r2SCAN predicts that Zn$_{2}$Cu$_{3}$Sr (Cmcm, no. 63) has a compression modulus of 72 GPa.